Q: What does DFT-r2SCAN give for Ti10FeSb5 in I422, #97?
A: The maximum on-site magnetic moment is 2.51 Bohr magnetons, the magnetic polarization J is 0.00 T, the magnitude of the spin polarisation P at the Fermi energy is 0.00 % and the FM stabilisation energy against the most favourable competing order is -7 meV per magnetic atom.

Q: What does DFT-r2SCAN give for Sc6IrO12 in R-3, #148 (remark: the magnetic order is undecided)?
A: The maximum on-site magnetic moment is 1.20 Bohr magnetons, the magnetic polarization J is 0.16 T and the FM stabilisation energy against the most favourable competing order is -5 meV per magnetic atom.